TASK predicts that an O vacancy near the interface of amorphous Hf0.5Zr0.5O2 on amorphous SiO2 (0.3 Å into the amorphous Hf0.5Zr0.5O2 from interface 1, at a site bonded to 1 Si + 1 Zr) (remark: one site in one model; a lower structure may be missing; the same calculation in HSE06 missed its lab check) has a thermodynamic transition level ε(+2/0) relative to the valence band maximum of amorphous Hf0.5Zr0.5O2 of 2.99 eV.